{"compound": "diamond cubic elemental silicon", "space_group": "Fd-3m", "system": "interstitial Rh atom, charge 0, spin 1/2, about C2v symmetry, nucleus: Si with 4 Si at 2.35 to 2.36 Å, 4.53 Å from the atom with the most spin, mean of 4 alike", "method": "DFT-HSE06", "remark": "sensitive to the k-mesh", "Voronoi atomic spin population ρ [electrons]": 0.016, "s-projected spin magnetization within the atom's PAW sphere [electrons]": 0.002, "site-projected net spin of p character (PAW sphere) [electrons]": 0.006}